Simulation summary

Task: estimate the LAK on r2SCAN geometries result for an O atom (bonded to 1 In, 1 Ga and 1 Zn; 3.41 Å from the defect) at interstitial H (charge -1; as H on metal; nearest metals Ga at 1.6 Å, Zn at 2.9 Å, Ga at 3.2 Å, In at 3.2 Å and Ga at 3.3 Å) in a-InGaZnO4 (remark: such values missed their lab check; a learned potential made the glass; usually not the lowest form at this charge).
Answer: quadrupole coupling C_Q of ¹⁷O 4.79 MHz